Computed values

Ca<sub>2</sub>Pd<sub>3</sub>ZnGe<sub>4</sub> (space group P-4m2) was studied in r2SCAN meta-GGA, where its imaginary part of the interband dielectric function at 3 eV equals 6.4 and its imaginary part of the interband dielectric function at 5 eV equals 6.9.

Within r2SCAN meta-GGA, Ba<sub>2</sub>MgAu<sub>3</sub>In<sub>4</sub> (space group P-4m2) is found to have a maximum ρλ over the transport axes of 26.7 ×10⁻¹⁶ Ω m².

Ni<sub>2</sub>IrTe<sub>4</sub> (space group C2/m) was studied in r2SCAN meta-GGA, where its number of 5p electrons per tellurium atom in filled states equals 4.2 and its normalized first moment of the occupied Te 5p projected density of states about E<sub>F</sub> equals -4.24 eV.

Within r2SCAN meta-GGA, Li<sub>2</sub>PdP<sub>2</sub>O<sub>7</sub> (space group Imma) is found to have a bulk modulus B of 33 GPa.